First-principles data

| Compound | Space group | Functional | Result |
|---|---|---|---|
| Ir7Zn5B3 | Pmma | DFT-r2SCAN | elastic shear modulus 95 GPa; elastic modulus (E) 251 GPa |
| RbCuBr2 | C2/c | DFT-HSE06 | calculated smallest direct gap 3.57 eV |